First-principles data

| formula | system | functional | remark | result |
|---|---|---|---|---|
| amorphous oxide of In and Zn in the atomic ratio 5:1 | In atom (with a share of the trapped electrons; neighbours O at 2.04, 2.09 and 2.11 Å; nearest metal In at 2.88 Å; 1.65 Å from the defect) at an O vacancy (charge 0; the missing O was bonded to 3 In; nearest metals In at 1.6 Å, In at 1.7 Å, In at 2.0 Å and In at 3.8 Å) | r2SCAN meta-GGA | such values missed their lab check, which had only other elements; a learned potential made the glass | ¹¹⁵In quadrupolar coupling constant C_Q -143 MHz; electric field gradient asymmetry parameter 0.20 |
| amorphous In-Ga-Zn oxide (In:Ga:Zn = 2:1:2) | In atom (bonded to 5 O; 4.00 Å from the defect) at an O vacancy (charge +2; the missing O was bonded to 1 In, 1 Ga and 2 Zn; nearest metals Ga at 2.1 Å, Zn at 2.4 Å, In at 2.6 Å, Zn at 2.8 Å and In at 3.1 Å) | HSE06 on r²SCAN geometries | such values missed their lab check, which had only other elements; a learned potential made the glass; includes a lasting rearrangement of the glass | ¹¹⁵In quadrupolar coupling constant C_Q 197 MHz |
| In-Ga-Zn oxide (amorphous, 2:3:1 metal atomic ratio) | In atom (bonded to 5 O; 3.10 Å from the defect) at interstitial H (charge +1; as a hydroxyl; nearest metals Ga at 2.5 Å, In at 2.6 Å, In at 2.8 Å, In at 2.8 Å and In at 3.1 Å) | LAK on r²SCAN geometries | such values missed their lab check, which had only other elements; a learned potential made the glass | ¹¹⁵In quadrupolar coupling constant C_Q -192 MHz |
| amorphous oxide of In and Ga in the atomic ratio 2:1 | In atom (bonded to 6 O at 2.07 to 2.55 Å), defect-free, quenched sample 7 | HSE06 on r²SCAN geometries | such values missed their lab check, which had only other elements; a learned potential made the glass | ¹¹⁵In quadrupolar coupling constant C_Q -296 MHz |
| amorphous oxide of In and Zn in the atomic ratio 2:1 | In atom (bonded to 6 O at 2.10 to 2.28 Å), defect-free, quenched sample 5 | r2SCAN meta-GGA | such values missed their lab check, which had only other elements; a learned potential made the glass | ¹¹⁵In quadrupolar coupling constant C_Q 156 MHz; electric field gradient asymmetry parameter 0.85 |
| amorphous oxide of In and Ga in the atomic ratio 3:1 | In atom (bonded to 5 O; to 6 O without the defect; 2.45 Å from the defect) at an O vacancy holding two H (charge 0; as two H on metals; the missing O was bonded to 3 In and 1 Ga; nearest metals In at 2.1 Å, Ga at 2.2 Å, In at 2.3 Å, In at 2.4 Å and In at 3.3 Å) | LAK on r²SCAN geometries | such values missed their lab check, which had only other elements; a learned potential made the glass | ¹¹⁵In quadrupolar coupling constant C_Q -237 MHz |
| amorphous In-Ga-Zn oxide (In:Ga:Zn = 3:2:1) | In atom (bonded to 6 O; 3.59 Å from the defect) at an O vacancy holding one H (charge +1; as H on metal; the missing O was bonded to 2 In and 1 Ga; nearest metals Ga at 1.8 Å, In at 2.2 Å, In at 2.3 Å, In at 3.6 Å and Ga at 3.7 Å) | r2SCAN meta-GGA | such values missed their lab check, which had only other elements; a learned potential made the glass | ¹¹⁵In quadrupolar coupling constant C_Q -208 MHz; electric field gradient asymmetry parameter 0.20 |
| amorphous oxide of In and Ga in the atomic ratio 1:1 | In atom (bonded to 5 O; 3.85 Å from the defect) at interstitial H (charge -1; as a hydroxyl; nearest metals In at 2.4 Å, Ga at 2.6 Å, In at 2.8 Å, Ga at 3.1 Å and Ga at 3.3 Å) | LAK on r²SCAN geometries | such values missed their lab check, which had only other elements; a learned potential made the glass; metals trap two of the electrons, and in HSE06 such forms are almost never as stable as charge +1 | ¹¹⁵In quadrupolar coupling constant C_Q 191 MHz |
| In-Ga-Zn oxide (amorphous, 1:1:2 metal atomic ratio) | In atom (bonded to 5 O; 3.66 Å from the defect) at an O vacancy (charge +2; the missing O was bonded to 4 Zn; nearest metals Zn at 1.9 Å, Zn at 2.2 Å, Zn at 2.4 Å, Zn at 2.7 Å and Zn at 2.9 Å) | r2SCAN meta-GGA | such values missed their lab check, which had only other elements; a learned potential made the glass | ¹¹⁵In quadrupolar coupling constant C_Q 207 MHz; electric field gradient asymmetry parameter 0.66 |
| amorphous oxide of In and Zn in the atomic ratio 1:1 | In atom (bonded to 5 O; to 4 O without the defect; 2.66 Å from the defect) at interstitial H (charge +1; as a hydroxyl; nearest metals Zn at 2.2 Å, In at 2.6 Å, In at 2.7 Å, In at 2.7 Å and In at 2.9 Å) | r2SCAN meta-GGA | such values missed their lab check, which had only other elements; a learned potential made the glass | ¹¹⁵In quadrupolar coupling constant C_Q -342 MHz; electric field gradient asymmetry parameter 0.72 |
| In-Ga-Zn oxide (amorphous, 3:1:1 metal atomic ratio) | In atom (bonded to 5 O at 2.04 to 2.29 Å), defect-free, quenched sample 8 | HSE06 on r²SCAN geometries | such values missed their lab check, which had only other elements; a learned potential made the glass | ¹¹⁵In quadrupolar coupling constant C_Q -207 MHz |
| amorphous oxide of In and Ga in the atomic ratio 1:2 | In atom (bonded to 5 O; 2.81 Å from the defect) at interstitial H (charge -1; as a hydroxyl; nearest metals Ga at 2.5 Å, Ga at 2.5 Å, Ga at 2.5 Å, Ga at 2.6 Å and In at 2.8 Å) | LAK on r²SCAN geometries | such values missed their lab check, which had only other elements; a learned potential made the glass; metals trap two of the electrons, and in HSE06 such forms are almost never as stable as charge +1; includes a lasting rearrangement of the glass; the sign means little, as η is near 1 | ¹¹⁵In quadrupolar coupling constant C_Q 295 MHz |